Calculated properties

Rh3PtGa2 intermetallic in P2/m, neutral Ga on the Pt site (Ga_{Pt}), 24-atom supercell, elemental reference states by optB86b-vdW (remark: doubtful: it includes the strain energy of another functional's geometry) → formation energy -0.90 eV
B2 MnPd by LDA (VWN) → density of states within about 0.4 eV of the Fermi level 0.715 states/eV per atom, largest spin moment on one atom 3.688 μB [observed: MnPd (CuAuI type, P4/mmm): ordered moment = 4.4 μB (for Mn, 298 K, neutron diffraction)]
MgLaCuZn intermetallic in F-43m, (110) slab, 4.9 Å thick film by r2SCAN+D4+SOC → density of states within about 0.2 eV of the Fermi level 0.636 states/eV per atom
Sc4CP2 in Pbam, (010) surface, 5.2 Å film by DFT (PBEsol) → work function 3.12 eV
Ti2ZnGe3 (titanium zinc germanide), film with its surfaces parallel to the (110) planes, film thickness ~8 Å, plane indexed on the ordered lattice, Zr replacing the outermost Ti atoms by DFT (PBEsol) → mean distance to the nearest neighbour 2.566 Å, height between the outermost atoms 7.379 Å, distance from a replaced site to the nearest atom of the rest of the film 2.593 Å
Pt2Pd6AsP in Cm by PET-MAD-S 1.6 (machine-learned potential) → transverse speed of sound in a polycrystal 1.971 km/s, elastic Debye temperature 264.5 K
Ga2SSe2 (010) surface in Cm, 9.4 Å thick film by HSE12s → theoretical smallest direct gap 2.882 eV
Cs4BeP2 (cesium beryllium phosphide) in R-3m by DFT-LDA → mean electronic relative permittivity 5.486, long-wavelength refractive index (mean over directions) 2.342
La5YAs6 (lanthanum yttrium arsenide) in C2/m, (010) slab, 6.4 Å thick film by r2SCAN meta-GGA → density of states within about 0.2 eV of the Fermi level 0.461 states/eV per atom
Ba4Se2IBr in P2/m, neutral H interstitial (H_{i}), 32-atom supercell, elemental reference states by rMS-RPBEl (remark: doubtful: it includes the strain energy of another functional's geometry) → formation energy -0.47 eV
VCo4Ga3 intermetallic in I4/mmm by MACE-MPA-0 (machine-learned potential) → lowest optical phonon at the zone centre (negative if imaginary) 141.5 cm⁻¹
CrCoTe2Br2 in P-1 by r2SCAN+rVV10 (remark: doubtful: the gap is so narrow that the bands may be crossed or inverted) → theoretical band gap 0.08 eV
K2Mg2Si2O7 in P-31m, neutral Mg vacancy defect (Vac_{Mg}), 39-atom host supercell by mTASK → net spin moment of the cell 2 μB, largest spin moment on one atom 0.245 μB
tetragonal SrTiO3 in I4/mcm, Mg substituting for Ti, 1 in 8 by DFT-LDA (remark: doubtful) → net spin moment of the cell 0.224 μB, largest spin moment on one atom 0.025 μB
VSnSe4 (vanadium tin selenide) in P-1 by r2SCAN+rVV10 → lattice constant a 3.616 Å, lattice constant b 6.600 Å, lattice constant c 7.018 Å, density 5.749 g/cm³, mean distance to the nearest neighbour 2.568 Å, mean distance from V to its 6 nearest neighbours 2.547 Å
Ti2CoCu3Al2 intermetallic in Pm, neutral Co on the Cu site (Co_{Cu}) (next to 3 Al, 2 Co, 2 Cu and 2 Ti), 32-atom host supercell by DFT-LDA → density of states within about 0.4 eV of the Fermi level 0.741 states/eV per atom
Sc4PtCu2Al intermetallic in R-3m, Ag at the Cu position (Ag_{Cu}), site fraction 1/8 by optB86b-vdW (remark: doubtful: it includes the strain energy of another functional's geometry) → substitution energy 0.01 eV
silicon(IV) oxide in P1, Nb at the Si position (Nb_{Si}) (site 2 of 4), x_Nb = 5% by DFT-LDA → net spin moment of the cell 1 μB
Bi4STe4Se in Cm by PET-MAD-S 1.6+D3(BJ) (machine-learned potential) → transverse speed of sound in a polycrystal 1.491 km/s, elastic Debye temperature 155.1 K
TiP2O6F2 in P-3m1, 2D sheet, 2-layer by HISS → electron affinity 4.85 eV
NbWMo3 intermetallic in I4mm, (100) slab, 9.5 Å thick film by HSE06 hybrid DFT (remark: doubtful: it includes the strain energy of another functional's geometry) → surface energy 3.82 J/m²
gadolinium orthoaluminate in Imma, neutral O vacancy defect (Vac_{O}) (5-fold site), 40-atom host supercell by DFT (PBEsol) → net spin moment of the cell 56 μB, largest spin moment on one atom 6.887 μB
MoW3Rh8 in Cm by SevenNet-0 (machine-learned potential) → formation energy -0.33 eV per atom
Ga3AlN2P2 (11-20) surface in R3m, 5.3 Å thick film by DFT-LDA → theoretical band gap 0.55 eV